Calculated properties

trigonal SnTaZrSe6 (P3m1) / LDA / electronic density of states near the Fermi level (within about 0.2 eV) 0.306 states/eV per atom
tetragonal SnRh2V (I4/mmm), (001) biaxial strain, ε∥ = +1%, ε⊥ = 0 / PBEsol / electronic density of states near the Fermi level (within about 0.2 eV) 0.853 states/eV per atom / mean magnitude of the group velocity on the Fermi surface 2.210 10⁵ m/s / spin polarisation near the Fermi level 68.47 % / largest local spin magnetic moment μ_spin 1.093 μB / ΔE vs. the undeformed cell 4.036 meV per atom / mean in-plane stress σ∥ (positive = tensile) 4.371 GPa